{"formula": "Ce1 O4 Sn1", "sg": "P4/mmm, No. 123", "case": "m/n superlattice, m = 1, n = 1", "xc": "DFT (LDA)", "mean electron effective mass [electron masses]": 0.28}